Calculated properties

r²SCAN predicts that Ca3NiCu (P21/m) has a zz component of the Ni electric-field-gradient tensor in its principal axis system of 1.47 ×10²¹ V/m², a quadrupole asymmetry parameter for nickel of 0.36, a magnitude of CQ(Ni) of 5.75 MHz, a highest zero-field quadrupole resonance frequency of the Ni nuclei of 2.93 MHz, a zz component of the Cu electric-field-gradient tensor in its principal axis system of -1.48 ×10²¹ V/m² and a quadrupole asymmetry parameter for copper of 0.19.
r²SCAN predicts that WIrPt (Imm2) has a quadrupole asymmetry parameter for tungsten of 0.15, a zz component of the Ir electric-field-gradient tensor in its principal axis system of 6.97 ×10²¹ V/m², a quadrupole asymmetry parameter for iridium of 0.49, a magnitude of CQ(Ir) of 137 MHz and a highest zero-field quadrupole resonance frequency of the Ir nuclei of 71.4 MHz.